Calculated properties

We ran r²SCAN on HSE06 geometries on an iron interstitial (Fe_i) in zinc-blende SiGe [No. 216] (an ordered alloy, charge +1, spin 3/2, about C3v symmetry, nucleus: Ge with 4 Si at 2.40 to 2.47 Å and 1 Fe at 2.78 Å, 2.78 Å from the atom with the most spin, mean of 3 alike) (remark: the isotropic part lacks core polarization) and found that its isotropic ⁷³Ge hyperfine coupling a is -3.63 MHz and its axial ⁷³Ge hyperfine coupling b (A∥ = a + 2b) is -0.59 MHz. We ran HSE06 on r²SCAN geometries on ZnO (P63mc) at a doping level of 2.6×10²¹ cm⁻³ (6.25% substitution of Zn by La) (periodic neutral impurities, r2SCAN lattice of the undoped host, spin-orbit coupling neglected) (remark: not checked against measurements) and found that its band velocity relative to the undoped band's (corrected for the array's band folding, at the Fermi surface) is 1.03, its spectral weight kept by the unfolded band (at the Fermi surface) is 86 %, its share of the band on La (at the Fermi surface) is 4.0 % and its share of the band on the replaced atom before doping (at the Fermi surface) is 2.7 %. When a free-standing (101) slab of tetragonal (P42/nmc) HfO2 with 6 cation layers (indexed on a 3.6 × 3.6 × 5.2 Å cell, 1×2 cell, bare, doped with 2 Y for Hf and 1 O vacancy per 89 Å² cell, dopants in the second cation layer) is calculated with PBEsol on r²SCAN+rVV10 geometries (remark: not checked against measurements; the doped film is only metastable), the solution energy (taking up bixbyite Y2O3 and giving off monoclinic HfO2) is -0.754 eV per Y and the change on doping in the vacuum-level step (face near the dopants minus far face) is -0.34 eV. We ran r²SCAN + Boltzmann transport on CaNi2Si2 [I4/mmm] (remark: this method missed its lab check) and found that its phonon-limited resistivity at 373 K (along a) is 17.6 μΩ cm, its phonon-limited resistivity at 373 K (along c) is 15.8 μΩ cm and its phonon-limited resistivity at 373 K (averaged over directions) is 16.9 μΩ cm. When atomic O on the Si-terminated Mo3Si(110) surface (1.5 O atoms/nm², most stable site) is calculated with rev-vdW-DF2 (remark: this method missed its lab check on pure metals), the adsorption energy (O taken from gaseous H2O minus H2, negative if exothermic) is -0.69 eV. We ran scalar-relativistic r²SCAN on the antimony–iodine neutral-atom pair in isolation (lowest-energy state found, ratio of the interatomic potential to the unscreened nuclear repulsion) (remark: not checked against measurements) and found that its screening function (0.35 Å apart) is 0.0879, its screening function (0.4 Å apart) is 0.0704, its screening function (0.45 Å apart) is 0.0573, its screening function (0.5 Å apart) is 0.0471, its screening function (0.6 Å apart) is 0.0318 and its screening function (0.7 Å apart) is 0.0220. When the hydrogen–tungsten neutral-atom pair in isolation (lowest-lying state found, unrestricted orbitals) is calculated with scalar-relativistic r²SCAN, the net number of unpaired spins (0.07 Å apart) is 5, the net number of unpaired spins (0.1 Å apart) is 5, the net number of unpaired spins (0.125 Å apart) is 5, the net number of unpaired spins (0.15 Å apart) is 5, the net number of unpaired spins (0.2 Å apart) is 5 and the net number of unpaired spins (0.25 Å apart) is 5. We ran RPBE//r²SCAN+rVV10 on the etch step (*O)3Si(CH3) + HF(g) → (*O)2SiF(CH3) + *OH (HF breaking the Si-O back bond) on amorphous SiO2 with 4.1 Si-CH3 per nm² (at the Si that starts bonded to O at 1.61, O at 1.64, O at 1.66 and C at 1.84 Å, whose 1.66 Å bond breaks, 1.45 nm² cell) (remark: not checked against measurements; one patch of a glass that a learned potential made; one site of one small amorphous model) and found that its adsorption energy before reaction (negative if bound) is -0.22 eV and its reaction energy (from the separated reactants to the product, at the best site found) is -1.69 eV. When the gas-phase reaction MoPhF5 → MoF5 + Ph is calculated with a collision-limit estimate on r²SCAN-D4//PBE0-D3(BJ) (remark: not checked against measurements), the log10 of an upper bound on the high-pressure rate constant in s⁻¹ (200 °C) is 1.9, the log10 of an upper bound on the high-pressure rate constant in s⁻¹ (300 °C) is 5.0 and the log10 of an upper bound on the high-pressure rate constant in s⁻¹ (400 °C) is 7.2. We ran r²SCAN with a full core hole on an O atom (neighbours In at 2.19 Å (which has 4 O), In at 2.20 Å (5 O), In at 2.21 Å (6 O), In at 2.24 Å (5 O); 2.76 Å from the defect) at an O vacancy (charge 0; the missing O was bonded to 2 In and 1 Ga; nearest metals Ga at 1.7 Å, In at 1.9 Å, In at 2.0 Å, Ga at 3.7 Å and In at 3.7 Å) in amorphous In-Ga-O with In:Ga = 1:1 (remark: such values missed their lab check; a learned potential made the glass; the structure isn't a minimum in HSE06) and found that its shift of the onset of the O K-edge absorption (relative to the same atom without the defect) is -0.44 eV and its shift of the centroid of the O K-edge absorption (relative to the same atom without the defect) is -0.06 eV. When the reaction O-[C3H9Si]* + GaCl3 → O-GaCl2* + [C3H9Si]Cl at a full inhibitor layer of (dimethylamino)trimethylsilane (bound by SiMe3(NMe2) + H* → SiC3H9* + C2H7N; 2.7 per nm²), less one molecule per cell, on a-Al2O3 (7.2 OH/nm²) (1.11 nm² supercell) is calculated with r²SCAN+rVV10 (remark: not checked against measurements; one patch of a glass that a learned potential made; the slab has a lower form), the transition-state energy (relative to the separated reactants) is -0.16 eV, the activation barrier (from the adsorbed state) is 2.03 eV, the reaction energy (from the separated reactants to the adsorbed products) is -0.42 eV and the reaction energy (from the separated reactants to the separated products) is -0.16 eV. We ran LDA on wurtzite Al0.75Sc0.25N with Mg on 2.08% of the cation sites and O on 2.08% of the anion sites (stress-free, one quasi-random Al35Sc12MgN47O cell) (remark: the same calculation in r2SCAN+rVV10 missed its lab check) and found that its optical permittivity perpendicular to c is 5.12 and its optical permittivity along c is 5.36. When randomly placed interstitial C atoms in WSi2 [I4/mmm] (12.2 per 100 lattice sites) is calculated with PBEsol (remark: the interstitials may not be on their most stable site; a cell changed shape, which a film might not allow), the shortest distance from C to the nearest C is 2.59 Å, the shortest distance from C to the nearest W is 1.92 Å, the shortest distance from C to the nearest Si is 1.82 Å, the shortest distance from W to the nearest W is 2.90 Å, the shortest distance from W to the nearest Si is 2.38 Å and the shortest distance from Si to the nearest Si is 2.39 Å. When a 4-atom Ru cluster on bare RuO2(110) (unreacted with the surface) is calculated with RPBE (remark: the same calculation in r2SCAN+rVV10 missed its lab check; the slab's magnetism may be an artefact), the energy of the heaped or upright form less the flat-lying form is 0.86 eV. When interstitial B in the Cu(111) subsurface (areal boron concentration 2.0 nm⁻², lowest-energy configuration with the atom in the first 2.15 Å below the surface) is calculated with rev-vdW-DF2, the height of B above the clean surface's top atoms is -0.67 Å, the distance from B to the nearest Cu is 1.93 Å and the Bader charge of B is -0.12 e. When an In atom (neighbours O at 2.07, 2.12, 2.16, 2.51 and 2.55 Å; nearest metal In at 3.14 Å; 2.01 Å from the defect) with the most spin in its sphere at an O vacancy (charge +1; the missing O was bonded to 3 In; nearest metals In at 1.9 Å, In at 2.0 Å, In at 2.6 Å, Ga at 2.9 Å and In at 3.1 Å) in low-density amorphous structure of InGaZnO4 at 5.53 grams per cubic centimetre is calculated with LAK on r²SCAN geometries (remark: a learned potential made the glass; this form is never the stable one in HSE06), the net s spin on the atom (in its PAW sphere) is 0.084 electrons, the net p spin on the atom (in its PAW sphere) is 0.073 electrons and the net d spin on the atom (in its PAW sphere) is 0.003 electrons. We ran optB88-vdW on rev-vdW-DF2 geometries on an ordered monolayer of the phosphonic acid C8H19O3P (R-PO(OH)2 → RPO3H* + ½ H2, R = octyl) on clean Ir(111) single-crystal surface (remark: not checked against measurements; a thicker slab probably binds a little more strongly; a small difference, which magnifies errors) and found that its reaction energy per added molecule (on going from 3.93 to 4.49 per nm², negative if favourable) is -1.6 eV and its reaction energy per added molecule (on going from 4.49 to 5.24 per nm², negative if favourable) is -2.0 eV. When SiClN(C(CH3)(NCH(CH3)2))(CH(CH3)2) adsorbed on Ni/Si-terminated NiSi(111) is calculated with RPBE//rev-vdW-DF2 (remark: the same calculation in rev-vdW-DF2 missed its lab check; the surface itself rearranges), the formation energy (against CH4(g), NH3(g), SiH4(g), HCl(g) and H2(g)) is 7.48 eV. When the aqueous equilibrium [Co(H2O)6]³⁺ + NO3⁻ ⇌ [Co(NO3)(H2O)5]²⁺ + H2O (ligand, in any protonation state: nitrate) is calculated with r²SCAN-D4/SMD//B3LYP-D4 with no outer waters (remark: the same calculation in ωB97M-V/SMD missed its lab check; the method's mean absolute error on like measurements is 8.8 log units), the log10 of the binding constant at 25 °C is 8.1. When HfRhSn [P-62m] (r2SCAN structure) is calculated with PBEsol, the product ρλ of resistivity and mean free path (constant mean free path, along a) is 244 ×10⁻¹⁶ Ω m², the product ρλ of resistivity and mean free path (constant mean free path, along c) is 10.6 ×10⁻¹⁶ Ω m² and the product ρλ of resistivity and mean free path (constant mean free path, from the conductivity's mean over directions) is 29.3 ×10⁻¹⁶ Ω m². We ran r²SCAN+rVV10 on the reaction Ru(EtCp)2 → C14H17Ru* + H* (by C-H scission; Ru(EtCp)2 = bis(ethylcyclopentadienyl)ruthenium) at a full inhibitor layer of trimethylamine (bound by NMe3 → C3H8N* + ½ H2; 3.2 per nm²) on bare Ru(0001) (1.57 nm² cell) (remark: not checked against measurements; an unconfirmed saddle) and found that its transition-state energy (relative to the separated reactants) is 0.47 eV, its activation barrier (from the adsorbed state) is 1.31 eV and its shift of the transition-state energy by the inhibitor (inhibited less uninhibited surface, each at its best site) is 2.77 eV. When the reaction CHNH* → CNH* + H* on Si-terminated PtSi(011) (axes b < a < c) is calculated with rev-vdW-DF2 (remark: not checked against measurements), the reaction energy (each species adsorbed separately) is 0.64 eV. When slip by 1/2[1-10] on the (111) plane in cubic tantalum monocarbide [No. 225] is calculated with RPBE on r²SCAN geometries (remark: not checked against measurements), the unstable stacking fault energy (relaxed only along the normal) is 2446 mJ/m². We ran HSE06 on the hydrogen–carbon complex (H_i–C_O) in polar orthorhombic hafnium dioxide [No. 29] (lowest-energy configuration for each charge state) (remark: not checked against measurements) and found that its relaxation volume (charge -1, Fermi level at the valence band top) is 7.2 Å³, its relaxation volume (charge -1, Fermi level at the conduction band bottom) is 5.8 Å³, its slope of the formation energy with tensile biaxial strain in the (001) plane (charge -1, Fermi level at the valence band top) is -105 meV/% and its slope of the formation energy with tensile strain under uniaxial stress along [100] (charge -1, Fermi level at the valence band top) is -25 meV/%. We ran ωB97X-V on the product complex for the gas-phase ligand-exchange reaction MoF5 + AlCl3 → MoClF4 + AlCl2F (doublet state) and found that its F-Al distance (additional bond between the two reactants) is 1.80 Å, its F-Al Mayer bond order (additional bond between the two reactants) is 0.62, its total Hirshfeld charge on the first reactant's atoms is 0.02 e and its net spin population on the first reactant's atoms is 0.89. When wurtzite AlN doped with 25% Y on the cation sites (zero stress, one Al36Y12N48 special quasirandom structure (SQS), single-domain) is calculated with r²SCAN+rVV10, the clamped-ion piezoelectric constant e33 is -0.50 C/m², the internal-strain part of the piezoelectric constant e33 is 2.42 C/m² and the clamped-ion elastic constant C33 is 382 GPa. We ran LAK on r²SCAN geometries on an H atom (neighbours Ga at 1.63 Å (which has 4 O), Ga at 2.00 Å (5 O); nearest O at 2.41 and 2.53 Å) at an O vacancy holding one H (charge 0; as H on metal; the missing O was bonded to 2 In and 2 Ga; nearest metals In at 1.7 Å, Zn at 1.8 Å, Ga at 2.2 Å, Ga at 3.2 Å and Ga at 3.6 Å) in amorphous In-Ga-Zn-O (In:Ga:Zn = 2:3:1) (remark: a learned potential made the glass; it may ionize in a larger cell; this form is never the stable one in HSE06) and found that its net s spin on the atom (in its PAW sphere) is 0.007 electrons. We ran r²SCAN+rVV10 on rescaled rev-vdW-DF2 geometries on one Sb atom filling a single Ni vacancy 2.1 Å beneath the Al/Ni-terminated (110) facet of NiAl (remark: the same calculation in rev-vdW-DF2 missed its lab check on pure metals; metastable, as a structure with a displaced host atom lies over 1 eV lower) and found that its substitution energy (Sb taken from gaseous SbH3 minus 3/2 H2, Ni returned to ferromagnetic solid Ni) is 2.05 eV and its segregation energy (from the like site 4.2 Å deep, negative if this site is favored) is -0.97 eV. We ran optB88-vdW//rev-vdW-DF2 on the surface reaction SiIN(C(CH3)(NCH3))(CH3)(ads) → Me-amd(ads) + SiI(ads) on δ-Ni2Si(100) (Ni termination, b < a < c) (Me-amd: N,N'-dimethylacetamidinate) (remark: the same calculation in rev-vdW-DF2 missed its lab check; an adsorbate has partly split) and found that its activation barrier from the adsorbed reactant is 0.71 eV. When the nitrogen self-interstitial (N_i) in wurtzite aluminium nitride (charge 0, spin 1/2, about Cs symmetry, nucleus: Al with 4 N at 1.84 to 1.88 Å, 2.56 Å from the atom with the most spin, mean of 2 alike) is calculated with PBEsol on HSE06 geometries (remark: the isotropic part lacks core polarization), the isotropic ²⁷Al hyperfine coupling a is 59.4 MHz and the axial ²⁷Al hyperfine coupling b (A∥ = a + 2b) is 7.53 MHz. We ran HSE06 on an O vacancy (charge +1; the missing O was bonded to 4 Zn; nearest metals Zn at 1.9 Å, Zn at 1.9 Å, Zn at 2.0 Å, Zn at 2.1 Å and Zn at 3.5 Å) in amorphous In-Zn-O with In:Zn = 1:5 (remark: not checked against measurements; a learned potential made the glass; it may ionize in a larger cell) and found that its energy relative to the mean of the two neighbouring charge states (positive if this form is never stable) is 1.31 eV. We ran rev-vdW-DF2 on Sc(CH3C(CH2)CH3)I2 on Al/Sc-terminated Al3Sc(111) and found that its net Bader charge on the adsorbate is 0.04 e, its work function change on adsorption (one adsorbate per 1.16 nm²) is -0.61 eV and its highest harmonic wavenumber of the adsorbate is 3077 cm-1.